Computed values

With DD-RSH-CAM, we obtain for magnesium incorporated on the aluminum sublattice (Mg_Al) in ordered Ga1.5Al0.5O3 (R-3) a donor level (+1/0) above Ev of 1.69 eV, a donor level (+1/0) below Ec of 5.07 eV, an acceptor level (0/-1) above Ev of 1.88 eV and an acceptor level (0/-1) below Ec of 4.88 eV.
With r2SCAN meta-GGA, we obtain for the sulfur-nitrogen pair (S_N–N_i) in wurtzite gallium nitride (P63mc) (remark: S_N–N_i(+4) has rearranged away from the named sites; S_N–N_i(+4) may not be converged; the host may rearrange around S_N–N_i(+2)) a transition level (+4/+2) above Ev of -0.42 eV.
Calculations on magnesium incorporated on the lanthanum sublattice (Mg_La) in La4Si2O7S3 (I41/amd) (site multiplicity 16, Wyckoff letter h, frac. coords 0 0.01 0.34) with DD-RSH-CAM yield a transition level (+1/-1) above Ev of 1.45 eV and a transition level (+1/-1) below Ec of 2.98 eV.
With r²SCAN with HSE06 band edges, we obtain for chlorine incorporated on the oxygen sublattice (Cl_O) in alpha-La2WO6 (Wyckoff site 2a, x = 0, y = 0.45, z = 0.54) (remark: further charges may be stable) a donor level (+1/0) above Ev of 3.29 eV and a donor level (+1/0) below Ec of 1.05 eV.
With HSE06 hybrid DFT, we obtain for the antimony vacancy (V_Sb) in CuScSb2S5 (Cmc21) (Wyckoff site 4a, x = 0, y = 0.35, z = 0.78) a transition level (-1/-3) above Ev of 0.75 eV and a transition level (-1/-3) below Ec of 0.83 eV.
With r²SCAN+rVV10 with HSE06 band edges, we obtain for Se on Hg's site in Mg3HgSe4 (P-43m) (remark: further charges may be stable) a double donor level (+2/+1) above Ev of 0.44 eV, a double donor level (+2/+1) below Ec of 1.89 eV, a donor level (+1/0) above Ev of 0.80 eV, a donor level (+1/0) below Ec of 1.53 eV, a transition level (0/-2) above Ev of 2.03 eV and a transition level (0/-2) below Ec of 0.30 eV.
Calculations on promethium incorporated on the strontium sublattice (Pm_Sr) in Sr2InTaO6 (C2/m) with r²SCAN with HSE06 band edges (remark: 4f levels left out) yield a donor level (+1/0) above Ev of 5.11 eV, a donor level (+1/0) below Ec of 0.61 eV, an acceptor level (0/-1) above Ev of 5.17 eV and an acceptor level (0/-1) below Ec of 0.55 eV.
With HSE06 hybrid DFT, we obtain for the niobium vacancy (V_Nb) in ordered LiTa0.5Nb0.5O3 (R3) (remark: further charges may be stable) a transition level (+3/0) above Ev of 1.58 eV, a transition level (+3/0) below Ec of 3.57 eV, a transition level (0/-5) above Ev of 2.38 eV and a transition level (0/-5) below Ec of 2.77 eV.
With HSE06 hybrid DFT, we obtain for a samarium dopant on a silver site in delafossite silver aluminate (#166) (remark: further charges may be stable; 4f levels left out) a double donor level (+2/+1) above Ev of 2.03 eV, a double donor level (+2/+1) below Ec of 0.78 eV, a donor level (+1/0) above Ev of 2.59 eV and a donor level (+1/0) below Ec of 0.21 eV.
Calculations on niobium incorporated on the titanium sublattice (Nb_Ti) in Mg6TiO8 (Fm-3m) with HSE06 hybrid DFT yield a donor level (+1/0) above Ev of 4.15 eV and a donor level (+1/0) below Ec of 1.32 eV.
With r²SCAN with HSE06 band edges, we obtain for a silicon self-interstitial (Si_i) in Lu2SiO5 (lutetium oxyorthosilicate) (P21/c) a transition level (+4/+2) above Ev of 2.96 eV, a transition level (+4/+2) below Ec of 3.38 eV, a double donor level (+2/+1) above Ev of 4.19 eV, a double donor level (+2/+1) below Ec of 2.16 eV, a donor level (+1/0) above Ev of 4.37 eV and a donor level (+1/0) below Ec of 1.98 eV.
Calculations on a copper interstitial (Cu_i) in PNF2 (Cmc21) with HSE06 hybrid DFT yield a transition level (+1/-1) above Ev of 3.90 eV and a transition level (+1/-1) below Ec of 3.76 eV.